Computed values

Task: estimate the r2SCAN+D3(BJ) result for C4H9NO2Se (P-1).
Answer: formation energy -0.4 eV per atom

Q: What does GGA-PBEsol give for PtAuAs$_2$ (#164)?
A: The volume is 19 Å³ per atom.

Q: What does AM05 give for NbSn$_2$ (#139)?
A: The density of states within about 0.2 eV of the Fermi level is 0.391 states/eV per atom and the mean Fermi velocity is 5.864 10⁵ m/s.

Q: What does r2SCAN meta-GGA give for HfRuIn$_5$ (#123)?
A: The formation energy is -0.2 eV per atom.

Task: estimate the r2SCAN meta-GGA result for SrPd$_2$In (#166) (remark: doubtful).
Answer: mean Fermi velocity 7.050 10⁵ m/s

Q: What does mTASK give for InB$_3$N$_4$ (#38) (ε$_{biax}$ = +1.5% in the (010) plane, all other strains zero)?
A: The computed band gap is 1.5 eV.

Task: estimate the r2SCAN meta-GGA result for Ni$_2$Pd$_4$Ge$_3$ (#38) ((001) biaxial strain, ε = -2%).
Answer: lattice constant a 3.107 Å, lattice constant b 11.62 Å, lattice constant c 6.949 Å, density 10.07 g/cm³, mean distance to the nearest neighbour 2.462 Å and shortest distance from Ni to its first shell of neighbours 2.536 Å

Task: estimate the HSE06 hybrid DFT result for CdSiBr$_6$ (#148).
Answer: computed smallest direct gap 2.212 eV